Simulation summary

compound & symmetry & system & functional & remark & result \\
\hline
orthorhombic MgB2C2 & Cmce, orthorhombic & 600 K & DFT-r2SCAN & - & κL along a 24 W/(m·K); κph ∥ b 26 W/(m·K); lattice thermal conductivity along [001] 5.2 W/(m·K) \\
theta-CuAl2 & I4/mcm, tetragonal & 600 K & DFT-r2SCAN & metallic, and in good metals electrons carry most of the heat; by r2SCAN, their part is 130 W/(m K) at 300 K; the lattice part leaves out scattering by electrons, so may be too high & κL 2.8 W/(m·K); phonon thermal conductivity of the isotopically pure crystal 2.8 W/(m·K); lattice thermal conductivity κL for 100 nm grains 2.2 W/(m·K); lattice heat diffusivity 0.99 mm²/s; isochoric heat capacity Cv 2.81 MJ/(m³ K); anharmonic phonon linewidth as a percentage of phonon frequency (weighted by heat capacity) 5.0 \\
rhombohedral Y6TeO12 & R-3, rhombohedral & 600 K & DFT-r2SCAN & - & κL along a 3.1 W/(m·K); κph ∥ b 3.1 W/(m·K); lattice thermal conductivity along [001] 3.8 W/(m·K) \\
CrSnSbO6 & P42nm & at 600 K & r²SCAN+U & - & κL along a 14 W/(m·K); κph ∥ b 14 W/(m·K); lattice thermal conductivity along [001] 17 W/(m·K) \\
trigonal CaZn2P2 & P-3m1, trigonal & 600 K & DFT-r2SCAN & - & κL along a 3.4 W/(m·K); κph ∥ b 3.4 W/(m·K); lattice thermal conductivity along [001] 2.3 W/(m·K) \\
orthorhombic CuAlTeSe & I2_12_12_1, orthorhombic & 600 K & DFT-r2SCAN & - & κL 2.2 W/(m·K); phonon thermal conductivity of the isotopically pure crystal 2.2 W/(m·K); lattice thermal conductivity κL for 100 nm grains 1.4 W/(m·K); lattice heat diffusivity 1.4 mm²/s; isochoric heat capacity Cv 1.66 MJ/(m³ K); anharmonic phonon linewidth as a percentage of phonon frequency (weighted by heat capacity) 4.7 \\
hexagonal Dy3CuGeS7 & P6_3, hexagonal & 300 K & DFT-r2SCAN & - & κL 2.0 W/(m·K); phonon thermal conductivity of the isotopically pure crystal 2.0 W/(m·K); lattice thermal conductivity κL for 100 nm grains 1.4 W/(m·K); lattice heat diffusivity 1.1 mm²/s; isochoric heat capacity Cv 1.85 MJ/(m³ K); anharmonic phonon linewidth as a percentage of phonon frequency (weighted by heat capacity) 1.9 \\
TlV3O6(SeO3)2 & P63 & at 600 K & r²SCAN+rVV10 & - & κL along a 1.1 W/(m·K); κph ∥ b 1.1 W/(m·K); lattice thermal conductivity along [001] 0.51 W/(m·K) \\
cubic Co4SnSe8 & F-43m, cubic & 300 K & DFT-r2SCAN & - & κL 7.3 W/(m·K); phonon thermal conductivity of the isotopically pure crystal 7.4 W/(m·K); lattice thermal conductivity κL for 100 nm grains 3.7 W/(m·K); lattice heat diffusivity 4.0 mm²/s; isochoric heat capacity Cv 1.84 MJ/(m³ K); anharmonic phonon linewidth as a percentage of phonon frequency (weighted by heat capacity) 0.82 \\
trigonal BaRu2O6 & P-31m, trigonal & 300 K & DFT-r2SCAN & - & κL 6.2 W/(m·K); phonon thermal conductivity of the isotopically pure crystal 6.3 W/(m·K); lattice thermal conductivity κL for 100 nm grains 5.0 W/(m·K); lattice heat diffusivity 2.9 mm²/s; isochoric heat capacity Cv 2.13 MJ/(m³ K); anharmonic phonon linewidth as a percentage of phonon frequency (weighted by heat capacity) 1.3 \\
tetragonal Al2BiSb & I-42d, tetragonal & 300 K & r²SCAN+rVV10 & - & κL along a 19 W/(m·K); κph ∥ b 19 W/(m·K); lattice thermal conductivity along [001] 17 W/(m·K) \\
LiMn4O8 & P212121 & at 300 K & r²SCAN+U & - & κL along a 14 W/(m·K); κph ∥ b 14 W/(m·K); lattice thermal conductivity along [001] 14 W/(m·K) \\